Calculations on TiAlO₃(01-12) (#148) with DFT (r2SCAN) yield a specific surface energy of 1.5 J m-2.
Calculations on Lu8Ge3RuO20 (P1) with DFT (r2SCAN) yield a shear modulus of 55 GPa and a tensile modulus of 143 GPa.